formula; space group; system; method; result; observed
orthorhombic Cr2S2Br; Pnma; -; r²SCAN; energy of formation -0.96 eV/atom; -
hexagonal YCuAl; P-62m; -; GGA-PBE; bulk modulus 83 GPa; -
NaMg2MnTe4; Pmn21; -; GGA-PBE; volume 35.2 Å³/atom; -
double perovskite Sr2FeOsO6; -; -; r²SCAN+U; volume 12.2 Å³/atom; -
monoclinic CdFeF4; P2_1/c; -; r²SCAN+U; calculated least direct gap 1.44 eV; -
orthorhombic Tm3Pt; Pnma; -; r²SCAN; "density 11.21 g/cm³; states at Fermi level 0.949 per eV per atom"; -
O1-CoO2; P-3m1; u: 12.0, double counting: following, kelvin: 600; PBEsol+DMFT at 600 K with U = 12 eV, paramagnetic; "paramagnet's gap by DMFT 0.0 eV; mass enhancement by DMFT 2.2; electronic heat capacity coefficient γ by DMFT, per formula unit 17.9 mJ/(mol K²); paramagnet's largest lasting local moment along one axis by DMFT 0.7 μB; largest instantaneous local moment along one axis by DMFT 1.59 μB"; -
monoclinic chromous bromide; C2/m; -; r²SCAN+U+rVV10; energy of formation -0.96 eV/atom; formation enthalpy -302.1 kJ/mol (monoclinic, 298 K)
tetragonal LiGdCd2; P4/mmm; -; r²SCAN; net moment 0.00 μB/atom; -
monoclinic Mn5Fe2S8; Pm; -; r²SCAN; "largest atomic moment 4.18 μB; magnetisation 0.54 T; lead of parallel spins over the best other order -335 meV per magnetic atom"; -
tetragonal Re3S2I2Br3; I4; -; GGA-PBE; net moment 0.00 μB/atom; -
hexagonal SrZnSi2N4; P-62c; -; a learned potential, on a structure that the potential relaxed and DFT didn't; "volume by a learned potential, on a structure that it relaxed and DFT didn't 13.22 Å³ per atom; formation energy by a learned potential, on a structure that it relaxed and DFT didn't -1.133 eV per atom; energy above rivals by a learned potential, on a structure that it relaxed and DFT didn't 20 meV per atom"; -
monoclinic CsPd2Sb2; C2/m; -; r²SCAN+rVV10; volume 29.7 Å³/atom; -
hexagonal TiWC2; P6_3/mmc; ion: Cu, by: interstitial, directions: 1; a learned potential (on structures that it relaxed and DFT didn't); migration barrier for interstitial Cu, by a learned potential 1.85 eV; -
(HPOF2)(PF3); P21/m; -; r²SCAN+rVV10; net moment 0.00 μB/atom; -
orthorhombic K2CuSb; Cmcm; -; HSEsol; "calculated least direct gap 1.93 eV; density 3.44 g/cm³; energy above competing phases -18 meV/atom"; -